First-principles data

Zn4S3Se (space group Cmmm)
functional: PET-OMat-S (machine-learned potential)
formation energy per atom: -0.46 eV/atom

Lu$_2$InGaSe$_6$ (space group P$\bar{6}$m2)
functional: MACE-MPA-0+D3(BJ) (machine-learned potential)
lowest zone-center optical phonon frequency (negative if imaginary): -91.84 cm^-1